Relaxed structures from a DFT study of MoCl4 adsorbed on Si-terminated Mo3Si(110) precovered with 5.9 I per nm²

They can include metastable forms and reference structures, such as a clean host or a free molecule. Learned potentials proposed many of the starting structures, and made any amorphous part.

A slab (Cl4I8Mo49Si24), relaxed in rev-vdW-DF2 with the first 32 atoms held:
85
Lattice="11.9807 0 0 -3.9936 11.2955 0 0 0 27.5" pbc="T T F"
Si 5.99 0 6
Si 9.984 1.412 6
Si 1.997 2.824 6
Si 5.99 4.236 6
Si -1.997 5.648 6
Si 1.997 7.06 6
Si 5.99 8.472 6
Si -1.997 9.884 6
Mo 0.499 0.706 6.865
Mo 3.494 0.706 6.865
Mo -0.499 3.53 6.865
Mo 8.486 3.53 6.865
Mo 4.493 6.354 6.865
Mo 7.488 6.354 6.865
Mo 0.499 9.178 6.865
Mo 3.494 9.178 6.865
Mo 7.987 0.706 7.729
Mo 5.99 2.118 7.729
Mo 3.994 3.53 7.729
Mo 1.997 4.942 7.729
Mo 0 6.354 7.729
Mo -1.997 7.766 7.729
Mo 7.987 9.178 7.729
Mo 5.99 10.589 7.729
Mo 1.498 2.118 8.594
Mo 10.483 2.118 8.594
Mo 6.489 4.942 8.594
Mo 9.485 4.942 8.594
Mo 2.496 7.766 8.594
Mo 5.491 7.766 8.594
Mo -1.498 10.589 8.594
Mo 1.498 10.589 8.594
Si 4.007 1.409 9.411
Si 7.99 2.821 9.416
Si 0.002 4.244 9.449
Si 3.991 5.639 9.449
Si 7.984 7.063 9.416
Si -0.014 8.474 9.411
Si 3.99 9.888 9.461
Si -3.99 11.291 9.461
Mo 5.436 3.46 10.301
Mo 2.518 3.588 10.332
Mo 1.476 6.296 10.332
Mo -1.442 6.424 10.301
Mo 9.434 0.625 10.359
Mo 6.59 0.8 10.351
Mo -2.596 9.083 10.351
Mo 6.54 9.259 10.359
Mo 0 10.59 11.043
Mo 2.001 0.729 11.145
Mo 9.983 3.499 11.101
Mo 7.987 4.942 11.113
Mo 5.991 6.385 11.102
Mo 1.992 9.155 11.145
Mo 0.002 2.102 11.153
Mo 3.991 7.782 11.153
Mo 4.325 1.99 12.029
Mo -0.332 7.894 12.029
Mo 0.456 4.803 12.078
Mo 3.537 5.08 12.078
Mo 7.662 2.398 12.181
Mo 8.312 7.485 12.181
Mo 4.431 10.474 12.287
Mo 7.549 10.704 12.287
Si 5.918 0.004 12.602
Si -1.925 9.88 12.602
Si 9.962 1.37 12.746
Si 5.954 4.237 12.656
Si -1.96 5.646 12.656
Si 6.012 8.513 12.746
Si 2.011 2.88 12.875
Si 1.983 7.004 12.875
Mo 5.991 10.589 14.492
I 4.68 1.031 14.65
I -0.684 8.856 14.649
Cl 3.627 10.495 14.645
Cl -3.627 10.685 14.646
I -0.696 4.73 14.706
I 4.692 5.154 14.705
I 7.818 2.971 14.853
I 8.16 6.914 14.853
I 1.758 2.536 15.498
I 2.235 7.348 15.498
Cl 10.041 0.964 16.149
Cl 5.933 8.915 16.146

A slab (Cl4I8Mo49Si24, net moment 2 μB), relaxed in rev-vdW-DF2 with the first 32 atoms held:
85
Lattice="11.9807 0 0 -3.9936 11.2955 0 0 0 27.5" pbc="T T F"
Si 5.99 0 6
Si 9.984 1.412 6
Si 1.997 2.824 6
Si 5.99 4.236 6
Si -1.997 5.648 6
Si 1.997 7.06 6
Si 5.99 8.472 6
Si -1.997 9.884 6
Mo 0.499 0.706 6.865
Mo 3.494 0.706 6.865
Mo -0.499 3.53 6.865
Mo 8.486 3.53 6.865
Mo 4.493 6.354 6.865
Mo 7.488 6.354 6.865
Mo 0.499 9.178 6.865
Mo 3.494 9.178 6.865
Mo 7.987 0.706 7.729
Mo 5.99 2.118 7.729
Mo 3.994 3.53 7.729
Mo 1.997 4.942 7.729
Mo 0 6.354 7.729
Mo -1.997 7.766 7.729
Mo 7.987 9.178 7.729
Mo 5.99 10.589 7.729
Mo 1.498 2.118 8.594
Mo 10.483 2.118 8.594
Mo 6.489 4.942 8.594
Mo 9.485 4.942 8.594
Mo 2.496 7.766 8.594
Mo 5.491 7.766 8.594
Mo -1.498 10.589 8.594
Mo 1.498 10.589 8.594
Si 4 1.413 9.442
Si 7.988 2.819 9.441
Si 0.009 4.236 9.438
Si 3.995 5.641 9.438
Si 7.992 7.061 9.443
Si 0.005 8.469 9.44
Si 3.999 9.884 9.438
Si -3.992 11.291 9.437
Mo 9.431 0.619 10.325
Mo 6.554 0.785 10.326
Mo 5.441 3.442 10.326
Mo 2.563 3.608 10.326
Mo 1.445 6.265 10.329
Mo -1.431 6.433 10.311
Mo -2.546 9.092 10.324
Mo 6.553 9.258 10.322
Mo 1.997 0.705 11.124
Mo -0.001 2.119 11.122
Mo 9.985 3.536 11.121
Mo 7.987 4.945 11.13
Mo 5.991 6.354 11.125
Mo 3.992 7.764 11.123
Mo 1.998 9.182 11.123
Mo -0.003 10.586 11.125
Mo 4.369 1.959 12.128
Mo 7.594 2.289 12.127
Mo 0.371 4.778 12.126
Mo 3.606 5.113 12.127
Mo 8.376 7.627 12.13
Mo -0.408 7.924 12.123
Mo 4.365 10.43 12.126
Mo 7.596 10.766 12.121
Si 6.041 0.023 12.701
Si 9.979 1.359 12.695
Si 2.051 2.844 12.698
Si 5.982 4.176 12.703
Si -1.929 5.693 12.685
Si 1.998 7.005 12.696
Si 6.041 8.494 12.691
Si -2.008 9.82 12.707
I 4.748 0.953 14.841
I 8.671 2.249 14.834
I 0.756 3.778 14.832
I 4.65 5.08 14.84
I 0.699 7.866 14.822
I 4.766 9.427 14.831
I -3.357 10.737 14.827
I 8.621 6.513 14.86
Cl -1.589 8.753 17.48
Cl 9.929 4.943 17.75
Cl 6.808 7.327 17.76
Mo 9.042 7.013 17.957
Cl 9.139 7.145 20.217

A slab (Cl4I8Mo49Si24), relaxed in rev-vdW-DF2 with the first 32 atoms held:
85
Lattice="11.9807 0 0 -3.9936 11.2955 0 0 0 27.5" pbc="T T F"
Si 5.99 0 6
Si 9.984 1.412 6
Si 1.997 2.824 6
Si 5.99 4.236 6
Si -1.997 5.648 6
Si 1.997 7.06 6
Si 5.99 8.472 6
Si -1.997 9.884 6
Mo 0.499 0.706 6.865
Mo 3.494 0.706 6.865
Mo -0.499 3.53 6.865
Mo 8.486 3.53 6.865
Mo 4.493 6.354 6.865
Mo 7.488 6.354 6.865
Mo 0.499 9.178 6.865
Mo 3.494 9.178 6.865
Mo 7.987 0.706 7.729
Mo 5.99 2.118 7.729
Mo 3.994 3.53 7.729
Mo 1.997 4.942 7.729
Mo 0 6.354 7.729
Mo -1.997 7.766 7.729
Mo 7.987 9.178 7.729
Mo 5.99 10.589 7.729
Mo 1.498 2.118 8.594
Mo 10.483 2.118 8.594
Mo 6.489 4.942 8.594
Mo 9.485 4.942 8.594
Mo 2.496 7.766 8.594
Mo 5.491 7.766 8.594
Mo -1.498 10.589 8.594
Mo 1.498 10.589 8.594
Si 3.98 1.414 9.429
Si -0.01 4.216 9.448
Si 3.981 5.639 9.416
Si 7.985 7.051 9.427
Si 4.005 9.894 9.443
Si -3.989 11.288 9.416
Si 7.981 2.822 9.46
Si 0.003 8.461 9.46
Mo 9.434 0.668 10.333
Mo 6.527 0.753 10.339
Mo 5.434 3.448 10.311
Mo 2.549 3.626 10.34
Mo 1.417 6.264 10.301
Mo -2.527 9.056 10.306
Mo 6.552 9.264 10.319
Mo -1.436 6.417 10.354
Mo 1.984 0.677 11.089
Mo 8.017 4.957 11.125
Mo 5.985 6.346 11.092
Mo 3.969 7.755 11.08
Mo -0.016 2.108 11.157
Mo 9.994 3.535 11.178
Mo 1.993 9.185 11.155
Mo 0.001 10.565 11.153
Mo 4.398 1.914 12.046
Mo 7.574 2.211 12.097
Mo 4.362 10.513 12.078
Mo 7.612 10.794 12.083
Mo 0.405 4.768 12.209
Mo 3.671 5.173 12.157
Mo 8.393 7.591 12.168
Mo -0.406 7.865 12.325
Si 1.979 7.004 12.613
Si 5.908 8.499 12.609
Si -2.039 9.789 12.635
Si 1.995 2.809 12.655
Si 5.986 4.23 12.652
Si -1.961 5.657 12.799
Si 6.007 0.032 12.87
Si 9.927 1.383 12.869
Cl 7.297 7.286 14.454
Mo -2.353 7.912 14.516
I 3.324 1.872 14.677
I 4.668 9.507 14.697
I 7.023 3.25 14.771
Cl 0.003 8.063 14.766
I -3.536 10.518 14.823
I 0.672 4.529 14.899
I 3.945 5.754 14.887
Cl 9.699 5.52 15.047
I 10.198 1.764 15.452
I 1.755 10.961 15.523
Cl -2.538 8.128 16.894

A slab (Cl4I8Mo49Si24, net moment 2 μB), relaxed in rev-vdW-DF2 with the first 32 atoms held:
85
Lattice="11.9807 0 0 -3.9936 11.2955 0 0 0 27.5" pbc="T T F"
Si 5.99 0 6
Si 9.984 1.412 6
Si 1.997 2.824 6
Si 5.99 4.236 6
Si -1.997 5.648 6
Si 1.997 7.06 6
Si 5.99 8.472 6
Si -1.997 9.884 6
Mo 0.499 0.706 6.865
Mo 3.494 0.706 6.865
Mo -0.499 3.53 6.865
Mo 8.486 3.53 6.865
Mo 4.493 6.354 6.865
Mo 7.488 6.354 6.865
Mo 0.499 9.178 6.865
Mo 3.494 9.178 6.865
Mo 7.987 0.706 7.729
Mo 5.99 2.118 7.729
Mo 3.994 3.53 7.729
Mo 1.997 4.942 7.729
Mo 0 6.354 7.729
Mo -1.997 7.766 7.729
Mo 7.987 9.178 7.729
Mo 5.99 10.589 7.729
Mo 1.498 2.118 8.594
Mo 10.483 2.118 8.594
Mo 6.489 4.942 8.594
Mo 9.485 4.942 8.594
Mo 2.496 7.766 8.594
Mo 5.491 7.766 8.594
Mo -1.498 10.589 8.594
Mo 1.498 10.589 8.594
Si 11.975 0 9.439
Si 3.992 1.418 9.44
Si 7.981 2.824 9.439
Si -0.002 4.241 9.439
Si 3.988 5.647 9.44
Si 7.985 7.066 9.439
Si -0.006 8.472 9.44
Si 3.992 9.889 9.44
Mo 9.419 0.626 10.325
Mo 6.542 0.794 10.324
Mo 5.425 3.45 10.326
Mo 2.548 3.618 10.323
Mo 1.432 6.276 10.322
Mo -1.445 6.443 10.325
Mo -2.562 9.099 10.324
Mo 6.542 9.265 10.323
Mo 1.997 0.704 11.124
Mo 0.001 2.118 11.123
Mo 9.983 3.527 11.123
Mo 7.989 4.943 11.123
Mo 5.99 6.353 11.124
Mo 3.995 7.767 11.124
Mo 1.997 9.176 11.125
Mo 0.002 10.59 11.124
Mo 4.384 1.945 12.129
Mo 7.613 2.273 12.125
Mo 0.394 4.771 12.121
Mo 3.617 5.1 12.127
Mo 8.378 7.596 12.128
Mo -0.373 7.925 12.128
Mo 4.387 10.42 12.13
Mo 7.614 10.747 12.127
Si 5.998 0.059 12.697
Si 9.931 1.385 12.698
Si 2.002 2.883 12.696
Si 5.936 4.215 12.694
Si -1.994 5.705 12.693
Si 1.944 7.033 12.697
Si 5.999 8.531 12.698
Si -2.05 9.857 12.696
I 11.24 0.44 14.836
I 3.314 1.976 14.844
I 7.211 3.288 14.829
I -0.674 4.807 14.823
I 3.234 6.09 14.842
I 7.32 7.617 14.844
I -0.759 8.914 14.842
I 3.323 10.451 14.845
Cl 8.798 1.459 17.803
Cl 9.076 5.087 18.015
Cl 0.117 2.983 18.149
Mo 9.938 3.146 18.739
Cl 9.757 3.033 20.968

A slab (Cl4I8Mo49Si24, net moment 2 μB), relaxed in rev-vdW-DF2 with the first 32 atoms held:
85
Lattice="11.9807 0 0 -3.9936 11.2955 0 0 0 27.5" pbc="T T F"
Si 5.99 0 6
Si 9.984 1.412 6
Si 1.997 2.824 6
Si 5.99 4.236 6
Si -1.997 5.648 6
Si 1.997 7.06 6
Si 5.99 8.472 6
Si -1.997 9.884 6
Mo 0.499 0.706 6.865
Mo 3.494 0.706 6.865
Mo -0.499 3.53 6.865
Mo 8.486 3.53 6.865
Mo 4.493 6.354 6.865
Mo 7.488 6.354 6.865
Mo 0.499 9.178 6.865
Mo 3.494 9.178 6.865
Mo 7.987 0.706 7.729
Mo 5.99 2.118 7.729
Mo 3.994 3.53 7.729
Mo 1.997 4.942 7.729
Mo 0 6.354 7.729
Mo -1.997 7.766 7.729
Mo 7.987 9.178 7.729
Mo 5.99 10.589 7.729
Mo 1.498 2.118 8.594
Mo 10.483 2.118 8.594
Mo 6.489 4.942 8.594
Mo 9.485 4.942 8.594
Mo 2.496 7.766 8.594
Mo 5.491 7.766 8.594
Mo -1.498 10.589 8.594
Mo 1.498 10.589 8.594
Si 11.972 0 9.438
Si 3.992 1.417 9.441
Si 7.981 2.823 9.442
Si -0.001 4.24 9.437
Si 3.988 5.647 9.438
Si 7.982 7.063 9.44
Si -0.004 8.47 9.443
Si 3.992 9.89 9.438
Mo 9.418 0.628 10.326
Mo 6.54 0.794 10.326
Mo 5.426 3.451 10.326
Mo 2.55 3.617 10.325
Mo 1.434 6.273 10.322
Mo -1.447 6.44 10.324
Mo -2.562 9.099 10.311
Mo 6.542 9.267 10.329
Mo 1.995 0.7 11.121
Mo 0.001 2.118 11.122
Mo 9.984 3.531 11.124
Mo 7.99 4.945 11.125
Mo 5.989 6.35 11.123
Mo 3.995 7.768 11.123
Mo 1.997 9.178 11.125
Mo 0 10.587 11.13
Mo 4.387 1.947 12.127
Mo 7.612 2.277 12.128
Mo 0.391 4.766 12.121
Mo 3.623 5.101 12.126
Mo 8.396 7.608 12.123
Mo -0.389 7.904 12.13
Mo 4.382 10.418 12.127
Mo 7.617 10.754 12.126
Si 5.999 0.06 12.703
Si 9.93 1.392 12.698
Si 2.001 2.877 12.695
Si 5.94 4.213 12.701
Si -1.985 5.711 12.707
Si 1.947 7.037 12.691
Si 5.989 8.526 12.696
Si -2.064 9.839 12.684
I 11.225 0.458 14.832
I 3.311 1.987 14.834
I 7.233 3.283 14.841
I -0.636 4.795 14.827
I 3.222 6.104 14.831
I 7.289 7.665 14.822
I 3.337 10.452 14.84
I -0.634 9.019 14.859
Cl 9.58 6.786 17.485
Cl -1.94 10.597 17.749
Cl 1.181 8.214 17.758
Mo -1.052 8.527 17.96
Cl -1.145 8.399 20.219

A slab (Cl4I8Mo49Si24, net moment 2 μB), relaxed in rev-vdW-DF2 with the first 32 atoms held:
85
Lattice="11.9807 0 0 -3.9936 11.2955 0 0 0 27.5" pbc="T T F"
Si 5.99 0 6
Si 9.984 1.412 6
Si 1.997 2.824 6
Si 5.99 4.236 6
Si -1.997 5.648 6
Si 1.997 7.06 6
Si 5.99 8.472 6
Si -1.997 9.884 6
Mo 0.499 0.706 6.865
Mo 3.494 0.706 6.865
Mo -0.499 3.53 6.865
Mo 8.486 3.53 6.865
Mo 4.493 6.354 6.865
Mo 7.488 6.354 6.865
Mo 0.499 9.178 6.865
Mo 3.494 9.178 6.865
Mo 7.987 0.706 7.729
Mo 5.99 2.118 7.729
Mo 3.994 3.53 7.729
Mo 1.997 4.942 7.729
Mo 0 6.354 7.729
Mo -1.997 7.766 7.729
Mo 7.987 9.178 7.729
Mo 5.99 10.589 7.729
Mo 1.498 2.118 8.594
Mo 10.483 2.118 8.594
Mo 6.489 4.942 8.594
Mo 9.485 4.942 8.594
Mo 2.496 7.766 8.594
Mo 5.491 7.766 8.594
Mo -1.498 10.589 8.594
Mo 1.498 10.589 8.594
Si 3.994 1.423 9.434
Si 7.991 2.831 9.443
Si -0.005 4.229 9.444
Si 3.997 5.658 9.441
Si 7.988 7.052 9.441
Si -0.006 8.465 9.432
Si 4.003 9.895 9.424
Si 7.964 11.281 9.455
Mo 9.43 0.641 10.325
Mo 6.546 0.812 10.324
Mo 5.428 3.461 10.325
Mo 2.554 3.617 10.319
Mo 1.43 6.26 10.334
Mo -1.43 6.418 10.329
Mo -2.572 9.107 10.309
Mo 6.528 9.236 10.352
Mo 1.98 0.682 11.105
Mo -0.003 2.123 11.138
Mo 7.987 4.937 11.114
Mo 4.004 7.769 11.131
Mo 2.003 9.221 11.074
Mo -0.009 10.601 11.105
Mo 10.002 3.545 11.185
Mo 5.99 6.35 11.157
Mo 4.378 1.96 12.112
Mo 7.626 2.298 12.147
Mo 3.571 5.057 12.108
Mo 8.351 7.632 12.086
Mo -0.38 7.936 12.083
Mo 4.394 10.429 12.07
Mo 0.493 4.845 12.237
Mo 7.571 10.682 12.167
Si 1.974 7.174 12.605
Si 5.975 0.073 12.675
Si 9.939 1.362 12.718
Si 1.985 2.767 12.665
Si 5.931 4.203 12.714
Si -1.893 5.686 12.723
Si -2.073 9.85 12.702
Si 5.988 8.489 12.862
I 2.114 5.49 14.637
I 8.689 6.574 14.724
I 3.316 1.897 14.83
I -0.572 9.078 14.774
I 3.237 10.447 14.753
I 11.209 0.363 14.882
I 7.184 3.072 14.862
I 5.468 7.768 15.366
Cl -1.13 3.808 16.204
Cl 0.048 6.827 17.847
Mo -0.107 4.597 18.037
Cl 1.924 3.649 18.176
Cl -1.338 4.08 19.836
